Q: What does DFT (r2SCAN) give for Na3NbS4 in I-42m?
A: The ΔH_f is -1.28 eV per atom.

Task: estimate the HSE06+D3 result for Na3Li3Te2F2 in R-3m.
Answer: calculated band gap 3.92 eV

Task: estimate the r2SCAN with independent particles and HSE06's gap, where absorption reaches 1 per μm result for KLiSe in P4/nmm.
Answer: photon energy at α = 1 × 10⁴ cm⁻¹ 3.58 eV

Q: What does DFT (r2SCAN) give for NaGa2 in P6/mmm?
A: The ρ is 4.44 g/cm^3, the E_hull (compound itself excluded from the hull) is 67 meV per atom, the cohesive energy per atom is 2.41 eV per atom and the total density of states (TDOS) at E_F is 0.28 per eV per atom.

Q: What does linear response in r2SCAN give for LiCu2P2 in I4/mmm?
A: The electron-phonon coupling constant λ is 0.22.

Q: What does r2SCAN+rVV10 give for Lu2SbO2 in I4/mmm?
A: The optical transmission window width above the lowest-energy plasmon is 0.67 eV, the spectral width of the hyperbolic region is 2.00 eV, the CIE 1976 a,b chroma is 54, the lightness L* is 72, the a* (+ red, − green) is 18 and the b* value is 51.

Q: What does DFT (PBE) give for Na2AlSi in P4/nmm (compare: mixture)?
A: The equilibrium volume V_0 (GGA-PBE) is 25.06 Å³/atom and the GGA-PBE formation energy E_form is -0.052 eV per atom.

Task: estimate the DFT (r2SCAN) result for Sc3WC4 in I4/mmm.
Answer: ΔH_f -0.49 eV per atom

Q: What does r2SCAN+rVV10 give for Na2ReP2 in Ibam?
A: The ρ is 4.51 g/cm^3, the E_hull (compound itself excluded from the hull) is 25 meV per atom, the cohesive energy per atom is 3.90 eV per atom and the total density of states (TDOS) at E_F is 0.57 per eV per atom.

Q: What does hybrid DFT (HSE06) give for SrHI in P4/nmm?
A: The calculated band gap is 4.10 eV.

Measurements on Li2GeO3 (orthorhombic, Cmc21) find a density of 3.53 g/cm³.
Task: estimate the DFT (r2SCAN) result for Li2GeO3 in C2/c.
Answer: ρ 4.45 g/cm^3 and cohesive energy per atom 4.73 eV per atom

Q: What does hybrid DFT (HSE06) give for CsNa2BN2 in I4/mmm?
A: The calculated min. direct gap is 3.74 eV.

Q: What does hybrid DFT (HSE06) give for RbCuO in I4/mmm?
A: The calculated min. direct gap is 2.76 eV.

Q: What does DFT (r2SCAN) give for NaLiCu2O4 in P-1?
A: The ρ is 4.42 g/cm^3 and the E_hull (compound itself excluded from the hull) is 35 meV per atom.

Q: What does DFT (r2SCAN) give for AlPaMoO7 in R3m?
A: The ΔH_f is -2.92 eV per atom.

Task: estimate the r2SCAN+rVV10 result for KSrCu2P2 in P-3m1.
Answer: minimum plasma frequency over polarization directions 0.09 eV, solar absorptance of a flat surface 58 %, localised surface plasmon Q factor (−ε_1/ε_2) for 633 nm light 0.00 and reflectivity R(λ = 633 nm) 27 %